Simulation summary

Compound, Space group, Case, Functional, Result, experimental value
GeSc2Se2Te2, No. 119, "biaxial ε_∥ = +2%, (001) plane", mBJ, orientationally averaged effective hole mass (harmonic average) 0.279 m_0, -
GaIn2O6Sc, No. 146, -, TPSS, electron effective mass m* 0.27 m_0, -
C2NbSi, No. 160, -, PET-OMAD-S (machine-learned potential), mean atomic volume 12 Å3/atom, -
zincblende BN, -, pressurized to 4.5 GPa, PBE, ⟨ε_∞⟩ 4.594, "BN (cubic, F-43m) at ambient pressure: electronic permittivity 4.5 (300 K)"
SSe3VW, -, "free-standing 2D crystal, with the lattice vectors of WMoSSe3", r2SCAN, electronic density of states near the Fermi level (within about 0.2 eV) 0.600 states/eV per atom, -
HfZrN2, P4mm, -2% biaxial strain in the (001) plane, PET-MAD-S 1.6 (machine-learned potential), mean atomic volume 12 Å3/atom, -
S2Se4Ti3, No. 156, -, LDA, mean atomic volume 19 Å3/atom, -
AlAs3GaIn2Sb, No. 25, uniaxial strain ε = +2% along [010], PET-OMAD-S (machine-learned potential), E(ε) − E(0) 2.319 meV atom⁻¹; applied uniaxial stress (σ > 0 for tension) 1.387 GPa, -